## cyclic CCHCHCHCHCH adsorbed on the Mo(321) surface
r2SCAN+rVV10//rev-vdW-DF2 results
remark: the same calculation in rev-vdW-DF2 missed its lab check
ΔE_form (ref. CH4(g) and H2(g)): 5.12 eV

## charge-compensated Sc-doped tetragonal HfO2 (P42/nmc) with Sc on 6.25% of cation sites and vacancies on 1.56% of O sites, clamped to the polar phase's (111) plane at +3% biaxial strain, in its own lowest orientation, one quasi-random Hf30Sc2O63 cell
DFT (PBEsol) results
remark: not checked against measurements; the tetragonal cell is distorted, and is tetragonal only on average
orientationally averaged ε_∞: 5.03

## Si(100)-p(2×2) (bare surface, buckled dimers), PH3 adsorbed, 1.18 nm² cell
r2SCAN+rVV10 results
molecular ΔE_ads (negative for binding): -1.29 eV

## amorphous InGaZnO4 quenched at 3 K/ps, O atom (bonded to 2 In, 1 Ga and 1 Zn; 3.01 Å from the defect) at an O vacancy (charge 0; the missing O was bonded to 2 In and 1 Ga; nearest metals Ga at 1.6 Å, In at 1.8 Å, In at 2.4 Å, Ga at 3.3 Å and Zn at 3.4 Å)
DFT (r2SCAN) results
remark: not checked against measurements; a learned potential made the glass; with the core hole its sign may differ
O 1s binding energy shift in the initial-state approximation, relative to the O mean in the pristine film: -0.04 eV
initial-state O 1s core-level shift (CLS) from the same atom's binding energy in the pristine structure: -0.10 eV

## amorphous In-Ga-Zn-O (In:Ga:Zn = 10:1:1), O atom (bonded to 4 In; 2.76 Å from the defect) at an O vacancy holding one H (charge +1; as H on metal; the missing O was bonded to 2 In, 1 Ga and 1 Zn; nearest metals In at 2.1 Å, Zn at 2.2 Å, In at 2.2 Å, Ga at 2.4 Å and In at 3.6 Å)
DFT (r2SCAN) results
remark: such values missed their lab check; a learned potential made the glass
¹⁷O quadrupolar coupling constant C_Q: 2.70 MHz
η_Q: 0.60

## isolated slab with 7 metal-atom layers built from bulk P42/nmc HfO2 in the (110) orientation, indexed on a 3.6 × 3.6 × 5.2 Å cell, bare, held to its symmetry
LDA on r2SCAN+rVV10 geometries results
remark: not checked against measurements
polymorph energy of the bulk from which the slab was cut, measured from the monoclinic (P21/c) bulk: 114.6 meV per cation

## CC(O)CHC(C)O adsorbed on Rh(211)
rev-vdW-DF2 results
remark: this method missed its lab check
ΔE_f (vs. CH4(g), H2O(g), H2(g)): 5.77 eV

## wurtzite-structure (B4) CoO(0001) with 5.7 bridging OH per nm², standing in for the native oxide of cobalt, reaction Ru(EtCp)2 → Ru(EtCp)* + EtCp* (Ru(EtCp)2 = bis(ethylcyclopentadienyl)ruthenium), 1.40 nm² cell
optB88-vdW//r2SCAN+rVV10 results
remark: not checked against measurements; this method nearly closes the oxide's gap
ΔE_r for forming the adsorbed products from the non-interacting reactants, with the surface annealed: 0.42 eV

## dried a-SiO2 with strained, exposed Si atoms and 1.4 free OH groups per nm², C atom (bonded to 2 H, O and C) of intact adsorbed EtOH, coverage 0.69 per nm²
r2SCAN+rVV10 results
remark: one small patch, and a learned potential made the glass; the surface is metastable, as it has a lower form
d_C-H: 1.09 Å
d_C-O: 1.48 Å
length of the C–C bond: 1.50 Å
height above the topmost non-hydrogen atom of the adsorbate-free surface: 0.6 Å

## PtSn4 in Ccce, No. 68, r2SCAN structure, axes c < a < b
r2SCAN + Boltzmann transport with a constant mean free path results
remark: not checked against measurements
orbital MR (B ⊥ I, Bλ = 100 T nm, three-axis average): 5.3 %
orbital MR (B ⊥ I, Bλ = 1000 T nm, three-axis average): 140 %
orbital contribution to the longitudinal magnetoresistance at Bλ = 100 T nm, averaged over x, y and z: 1.7 %
orbital contribution to the longitudinal magnetoresistance at Bλ = 1000 T nm, averaged over x, y and z: 21 %

## CHCHCHCHCHCHCHCH* dissociation to CHCHCHCHCHCHCCH* + H* at the (111) surface of copper
RPBE//rev-vdW-DF2 results
E_TS − E_IS, with the adsorbed reactant as initial state: 1.56 eV

## reaction Ru(cymene)(tmm)(g) + 7 N2H4(g) → Ru(s) + 14 HCN(g) + 17 H2(g), cymene: p-cymene, tmm: trimethylenemethane
ωB97M-V with measured sublimation enthalpies results
remark: this method missed its lab check
ΔH_298K for the reaction: 12.03 eV

## electron-attachment-induced cleavage of vapor-phase PH2(OH) into neutral PH(OH) and the atomic hydrogen anion
B2GP-PLYP-D3(BJ)//ωB97X-D3(BJ) results
remark: not checked against measurements
thermodynamic threshold energy at 0 K: 2.64 eV

## 4H-SiC, Be incorporated on the Si sublattice, on the hexagonal site of Si, net spin 2 μB at charge 0 and 1 μB at charge -1
hybrid DFT (HSE06) results
remark: the spin is unsure; the carrier changes its orbital on the way; from an extrapolated curve; such barriers missed their lab check, and real ones can be far lower
classical activation energy for hole capture at charge -1, from the CC diagram: 0.00 eV
activation barrier for capture of a hole at charge -1, Marcus model: 0.00 eV

## substitutional Ta on the B site (Ta_B) in freestanding monolayer h-BN
hybrid DFT (HSE06) results
remark: depends on the cell's size; a lower bound, as the guest's own compounds aren't counted; not checked against measurements
neutral dopant formation energy in B-rich conditions with bcc Ta as the dopant reference: 6.43 eV
neutral dopant formation energy in N-rich conditions with bcc Ta as the dopant reference: 3.76 eV

## isolated N atom on free-standing pristine single-layer 1H-MoS2, at the transition state for passing through
r2SCAN+rVV10 results
remark: bonds of the sheet break open
ω_max of the guest (harmonic, fixed sheet): 809 cm^-1
frozen-sheet ν̃_harm of the 2nd highest guest mode: 568 cm^-1
3rd highest harmonic wavenumber of the guest with the sheet frozen: 402 cm^-1

## amorphous Al2O3 with 7.2 OH per nm², F atom (in F5Mo; bonded to Mo; accepting 2 H bonds from O) of reacted MoF6 (split into F5MoO (with O from the slab, with no bond to the surface) and F (on Al)), coverage 0.90 per nm²
r2SCAN ΔSCF on r2SCAN+rVV10 geometries results
remark: not checked against measurements; one small patch, and a learned potential made the glass; the surface is metastable, as it has a lower form; includes a rearrangement of the slab; other products may be lower
F 1s binding energy shift relative to F bonded to Mo in gas-phase MoF6: -3.41 eV
initial-state F 1s chemical shift referenced to Mo-bonded F in the free MoF6 molecule: -3.01 eV
core-hole screening part of the F 1s CLS relative to F bonded to Mo in an isolated MoF6 molecule: -0.40 eV

## HfSiO4 in I41/amd, No. 141, missing Si atom, charge 0, spin 1, about C1 symmetry, nucleus: O with 1 O at 1.21 Å and 2 Hf at 2.39 to 2.64 Å, 1.21 Å from the atom with the most spin
DD-PBE0 on HSE06 geometries results
remark: a lower, rearranged state exists; the state is in doubt
¹⁷O isotropic hyperfine coupling constant: -33.5 MHz
axial component of the ¹⁷O hyperfine tensor, (A∥ − A_iso)/2: 35.7 MHz
oxygen-17 quadrupole coupling constant (QCC): -10.6 MHz
spin density integrated over the atom's Voronoi cell: 0.768 electrons

## a-Si3N4 slab terminated by NH2 (4.3 nm⁻²) and NH (4.3 nm⁻²), reaction Mo(CO)6 → Mo(CO)5* + CO at a full inhibitor layer of acetic acid (bound by AcOH + NH2* → C2H3O2* + NH3; 4.3 per nm²), less one molecule per cell,, 1.16 nm² cell, gas at 10 Pa
transition-state theory on HSE06-D3(BJ)//r2SCAN+rVV10 results
remark: not checked against measurements; its edge-sharing tetrahedra may be unusually reactive; one patch of a glass that a learned potential made; the slab has a lower form; with estimated vibrations
log10 of the forward rate constant from the adsorbed state (s⁻¹) at 250 °C: 0.0